When Ag7Cu2(0001) (R-3) (d_slab = 13.6 Å) is calculated with hybrid DFT (HSE06), the work function φ is 4.37 eV.
When HfAuAg(100) (P4/nmm) (d_slab = 10.3 Å) is calculated with hybrid DFT (HSE06), the work function φ is 3.71 eV.